DFT results

r²SCAN gives an O atom (bonded to 1 In and 2 Ga; 2.66 Å from the defect) at an O vacancy holding two H (charge +2; as one H on metal and a hydroxyl; the missing O was bonded to 1 In, 1 Ga and 1 Zn; nearest metals Zn at 1.9 Å, Ga at 2.0 Å, In at 2.5 Å, Ga at 2.7 Å and Ga at 3.1 Å) in amorphous InGaZnO4 (remark: such values missed their lab check; a learned potential made the glass) a quadrupole coupling C_Q of ¹⁷O of 4.89 MHz and a field-gradient asymmetry η of 0.20.
r²SCAN predicts that an O atom (bonded to 2 In and 1 Ga at 1.89 to 2.16 Å) in non-crystalline In–Ga–Zn oxide with [In]:[Ga]:[Zn] = 1:4:1 (defect-free quenched configuration #2) (remark: such values missed their lab check; a learned potential made the glass) has a quadrupole coupling C_Q of ¹⁷O of 5.26 MHz and a field-gradient asymmetry η of 0.74.